| formula | symmetry | system | expt. | functional | result |
|---|---|---|---|---|---|
| AgMgGaF₆ | P3̄1c, trigonal | substitutional silicon impurity at the gallium site (Si_Ga), under the most favorable growth conditions for the defect | - | r2SCAN with HSE06 band edges | defect formation energy at the valence band maximum (q = +1) -0.77 eV |
| CrMn₂NiN | P4̄m2, tetragonal | - | - | r2SCAN with spin–orbit coupling | Cr orbital magnetic moment (spin quantization axis along c) -0.002 μ_B; Mn orbital magnetic moment (spin quantization axis along c) 0.005 μ_B; Cr orbital moment for magnetization along the a axis -0.010 μ_B; Mn orbital moment for magnetization along the a axis 0.011 μ_B |
| Ti₂Pt₂InSb | I4̄2d, tetragonal | hole-type charge carriers | - | HSE06 with spin–orbit coupling | Seebeck coefficient at 900 K and a carrier concentration of 1e+18 cm⁻³ 609 uV/K; Seebeck coefficient at 900 K and a carrier concentration of 1e+19 cm⁻³ 564 uV/K; Seebeck coefficient at 900 K and a carrier concentration of 1e+20 cm⁻³ 368 uV/K; Seebeck coefficient at 900 K and a carrier concentration of 1e+21 cm⁻³ 175 uV/K |
| CuNi₆S₈ | R3̄, rhombohedral | - | - | r2SCAN with spin–orbit coupling | Ni orbital moment for magnetization along the a axis 0.018 μ_B |
| MnSi/AlGaN₂(0001) | - | - | - | DFT-r2SCAN | interfacial energy σ 1.87 J/m2 |
| Fe8Cu | I4/mmm | - | - | r2SCAN with spin–orbit coupling | Cu orbital moment for magnetization along the a axis 0.017 μ_B |
| monoclinic aluminium niobate | - | niobium-on-aluminum antisite defect (Nb_Al), under the most favorable growth conditions for the defect | - | r2SCAN with HSE06 band edges | defect formation energy at the valence band maximum (q = +2) -6.10 eV; defect formation energy at the valence band maximum (q = +1) -2.59 eV; defect formation energy at the valence band maximum (q = 0) 1.21 eV; defect formation energy at the valence band maximum (q = -1) 5.32 eV; defect formation energy at the valence band maximum (q = -2) 10.01 eV |
| Cr₂S₃ (dichromium trisulfide) | P1̄, triclinic | - | Cr2S3 (hexagonal): Néel temperature = 125 K | DFT-r2SCAN | Neel temperature 126 K; T_ord (mean field) 231 K; magnon band width 63 meV; spin-wave velocity along the fastest direction 9.1 km/s; lowest magnon propagation speed 5.6 km/s |
| Y₃CuO₆ | P1̄, triclinic | yttrium-on-copper antisite defect (Y_Cu), host decomposition products as atomic reservoirs | - | r2SCAN with HSE06 band edges | defect formation energy E^f for a mid-gap Fermi level 1.09 eV |
| HfTi₂Pd₂ | I4/mmm, tetragonal | - | - | DFT-r2SCAN | electric field gradient (EFG) Vzz at hafnium nuclei -9.87 ×10²¹ V/m²; hafnium electric field gradient (EFG) asymmetry parameter 0.00; Hf NQCC (absolute value) 805 MHz; Hf NQR frequency ν_NQR (highest line) 172 MHz; electric field gradient (EFG) Vzz at titanium nuclei 2.12 ×10²¹ V/m²; titanium electric field gradient (EFG) asymmetry parameter 0.00 |
| ZrTi₂Te₄ | C2/m, monoclinic | - | - | DFT-r2SCAN | TC 160 K |
| m-hafnium dioxide | - | barium–carbon defect pair (Ba_Hf–C_O) | - | DFT-HSE06 | total magnetisation (charge state +2) 0 μ_B; total magnetisation (charge state -4) 0 μ_B |